Computed values

harmonic transition-state theory on r²SCAN+rVV10//rev-vdW-DF2 gives the decomposition of surface-bound CH₃CH(CH₃)OH to surface-bound CH₃C(CH₃)OH and H on Mo(110) with 3.6 coadsorbed PF₃ per nm² (1.12 nm² of surface per periodic cell) (remark: the same calculation in rev-vdW-DF2 missed its lab check on clean surfaces' barriers; any barrier to entering the layer is left out; may be too fast, as any rise to the separated fragments isn't counted) a log10 of the reactive sticking probability at 300 °C, assuming no blocking by the layer of -0.1. harmonic transition-state theory on RPBE//rev-vdW-DF2 gives the reaction Rh(acac)(cod)* → Rh(cyclo[CH2CH2CHCHCH2CHCHCH])(acac)* + H* on Rh(211) precovered with 5.6 CH3 per nm² (1.78 nm² cell, acac: acetylacetonate, cod: 1,5-cyclooctadiene) (remark: may be too fast, as any rise to the separated fragments isn't counted) a log10 of the reactive sticking probability at 300 °C, assuming no blocking by the layer of -52.8. harmonic transition-state theory on RPBE//rev-vdW-DF2 gives the decomposition of surface-bound CH₃CH(CH₃)OH to surface-bound CH₃C(CH₃)OH and H on Ru(0001) with 2.9 coadsorbed CH₂CHCH₂ per nm² (1.02 nm² of surface per periodic cell) (remark: any barrier to entering the layer is left out; may be too fast, as any rise to the separated fragments isn't counted) a log10 of the reactive sticking probability at 300 °C, assuming no blocking by the layer of -20.4. harmonic transition-state theory on rev-vdW-DF2 predicts that the reaction SiH4* → SiH3* + H* on Ir(211) precovered with 14.6 F per nm² (1.09 nm² cell) (remark: this method missed its lab check on clean surfaces' barriers; the layer has a lower arrangement that the search missed; counts from the reactant's rearranged layer; the top may be too high, as its layer is in a higher form than the reactant's; the barrier may be too low, as DFT didn't follow the whole path; any barrier to entering the layer is left out) has a log10 of the reactive sticking probability at 300 °C, assuming no blocking by the layer of -4.2.